Calculations on gaseous Hf(OH)2 (name: dihydroxohafnium) with binary-encounter-Bethe (BEB) theory on Hartree-Fock orbitals with an ωB97M-V threshold (remark: not checked against measurements; Hartree-Fock's electronic state may differ from DFT's) yield a 50 eV total electron ionisation (EI) cross-section of 8.27 Å², a 70 eV total electron ionisation (EI) cross-section of 8.57 Å², a 100 eV total electron ionisation (EI) cross-section of 8.30 Å², a 200 eV total electron ionisation (EI) cross-section of 6.68 Å², a 500 eV total electron ionisation (EI) cross-section of 4.01 Å² and a 1000 eV total electron ionisation (EI) cross-section of 2.46 Å².
Calculations on gaseous Bi(NMe2) (name: (dimethylamido)bismuth) with binary-encounter-Bethe (BEB) theory on Hartree-Fock orbitals with an ωB97M-V threshold (remark: not checked against measurements; its ionization threshold is unsure; a ground state's spin is unsure) yield a 50 eV total electron ionisation (EI) cross-section of 12.5 Å², a 70 eV total electron ionisation (EI) cross-section of 12.8 Å², a 100 eV total electron ionisation (EI) cross-section of 12.1 Å², a 200 eV total electron ionisation (EI) cross-section of 9.23 Å², a 500 eV total electron ionisation (EI) cross-section of 5.26 Å² and a 1000 eV total electron ionisation (EI) cross-section of 3.15 Å².